First-principles data

[SevenNet-l3i5 (machine-learned potential)] OsRbCsO2F4 (space group Cm, No. 8): V/N = 19 Å^3/atom